compound; space group; functional; result
BaNb4O6; Cmmm; r²SCAN; density of states within about 0.4 eV of the Fermi level 0.235 states/eV per atom
ZrHf₃MgN₅; Cm; r²SCAN; "density of states within about 0.4 eV of the Fermi level 0.202 states/eV per atom; energy of mixing from MgHf4N5 and MgZr4N5 in the I4/m structure -1.368 meV/atom"